fcc Cu(111) on top of orthorhombic Au$_2$O$_3$(110) was studied in r²SCAN+rVV10 with HSE06 band edges (remark: this method failed a lab check: a barrier's change between two metals on one substrate), where its φ$_{Bn}$ equals 1.39 eV and its φ$_{Bp}$ equals 1.11 eV.